Calculated properties

Compound, Symmetry, System, Theory, Remark, Result
Ba2Zn2Se3S, C2/m, -, HSE06, -, formation energy -1.49 eV/atom
NaNi2BiF8, I422, -, PBE+U, -, formation energy -2.54 eV/atom
LaCoAs2, P4/nmm, -, PBEsol, -, formation energy -0.91 eV/atom
wurtzite MnS, -, at 1.5 GPa, r²SCAN, not the ground state, net magnetic moment 2.50 μB/atom
V2GaC MAX phase, -, "+1% uniaxial strain along [1-100], other dimensions held", r²SCAN, -, "density of states within about 0.2 eV of the Fermi level 0.567 states/eV per atom; energy relative to the unstrained cell 1.249 meV/atom; uniaxial stress, positive in tension 3.410 GPa"
PdPt3In4, Im-3m, +0.75% uniaxial strain along [110], r²SCAN, -, "density of states within about 0.2 eV of the Fermi level 0.308 states/eV per atom; energy relative to the unstrained cell 0.183 meV/atom; uniaxial stress, positive in tension 0.385 GPa"
Ni2Cu3Au3, P2/m, -, AM05+SOC, -, net magnetic moment 0.04 μB/atom
Rb2InBiBr6, Fm-3m, -, LDA, without LO-TO splitting, highest zone-center phonon frequency 161 cm-1
Pt3Ag2Cu2, I4mm, -, LDA, doubtful: it includes the strain energy of another functional's geometry, formation energy 0.00 eV/atom
TaTiVMo5, I4mm, -, PET-OMat-S (machine-learned potential), -, elastic constant C44 38.95 GPa; Poisson's ratio (Hill average) 0.382; longitudinal speed of sound in a polycrystal 5.334 km/s; transverse speed of sound in a polycrystal 2.334 km/s; elastic Debye temperature 313.2 K
CaPb2Te3, Immm, -1% uniaxial strain along [010], BLYP, -, hole mass (harmonic mean over directions) 0.178 m_e
La3Ga5SnO14, P321, -3% biaxial strain in the (0001) plane, r²SCAN, -, "energy relative to the unstrained cell 17.80 meV/atom; mean in-plane stress, positive in tension -7.098 GPa"